First-principles data

Al2 Cu1 Ir1 Ru2 (space group P4/mmm, tetragonal) by PET-MAD-S 1.6 (machine-learned potential) -> shear modulus (Hill average) 99.81 GPa, Young's modulus (Hill average) 258.8 GPa, elastic constant C11 310.0 GPa, elastic constant C12 165.5 GPa, elastic constant C13 170.4 GPa, elastic constant C33 277.3 GPa